First-principles data

S-for-Cu substitution at the (112)[1-10] symmetric tilt grain boundary in the θ phase CuAl2 (1 solute atom per 0.83 nm²) was studied in PBEsol (remark: not checked against measurements; the solute relaxes over 1 Å off that site), where its solute binding energy at the most stable site relative to a substitutional site in bulk CuAl2, negative if bound equals -1.15 eV.